Task: estimate the BEEF-vdW, on RPBE's structures result for a (0001) slab of Ni$_3$ReTe$_8$ in P-3m1 (slab: large).
Answer: energy of adsorption E$_{ad}$ of hydrogen at the BEEF-vdW level 0.09 eV, energy of adsorption E$_{ad}$ of sulfur at the BEEF-vdW level 0.10 eV and E$_{ads}$(H) − E$_{ads}$(S) (BEEF-vdW) 0.00 eV

Task: estimate the hybrid DFT (HSE06) result for RbKTa$_2$Te$_2$O$_{12}$ in P312.
Answer: theoretical VBM–CBM gap 4.1 eV

Task: estimate the r2SCAN+U result for CuF$_3$ in Fd-3m.
Answer: maximum on-site magnetic moment 1.21 Bohr magnetons, magnetic polarization J 0.00 T and energetic preference for ferromagnetism over the lowest-lying alternative ordering -87 meV per magnetic atom

Q: What does DFT (r2SCAN) give for MgGaAlSnN$_4$ in I-4?
A: The formation energy per atom is -0.8 eV per atom.

Q: What does DFT (r2SCAN) give for BiCoO$_3$ in R3c?
A: The maximum on-site magnetic moment is 0.10 Bohr magnetons, the magnetic polarization J is 0.00 T and the energetic preference for ferromagnetism over the lowest-lying alternative ordering is 33 meV per magnetic atom.
In the lab, BiCoO3 (tetragonal, P4mm) shows an ordered moment of 3.24 μB (for Co).

Task: estimate the DFT (r2SCAN) result for a (11-23) slab of Cu$_2$CdGe$_3$S$_8$ in R-3m.
Answer: ionisation energy 5.3 eV

Task: estimate the DFT (r2SCAN) result for a (201) slab of Ba$_2$Ca$_3$O(O$_2$)$_4$ in C2.
Answer: γ$_{surf}$ 0.5 J/m^2

Q: What does DFT (r2SCAN) give for Nb$_2$Mo$_2$O$_{11}$ in P2$_1$/c?
A: The magnetic moment per atom is 0.0 μ_B/atom.